With DFT-LDA, we obtain for CoTi in Pm-3m a mean density of states in a window of roughly ±0.2 eV centred on EF of 1.314 states/eV per atom, an average band velocity magnitude at EF of 3.308 10⁵ m/s and a largest single-site spin moment (m_max) of 0.209 μB. Calculations on the (001) surface of reidite (ZrSiO4) in I41/a (8.0 Å film) with DFT (PBE) yield a nearest-neighbor distance averaged over all atoms of 1.745 Å, a distance between the top and bottom atomic planes of the slab of 7.021 Å and a minimum interatomic distance of 1.668 Å. Calculations on Ni4Fe3 in R-3m with MACE-MPA-0 (machine-learned potential) yield a formation enthalpy of 0.00 eV/atom. Calculations on Ni3Nb in Pmmn with DFT (PBEsol) yield a mean density of states in a window of roughly ±0.4 eV centred on EF of 0.661 states/eV per atom.